Computed values

intermetallic Ba₅Zn₅Tl (space group P6̄m2, No. 187) by r²SCAN → V/N 31.9 Å³ per atom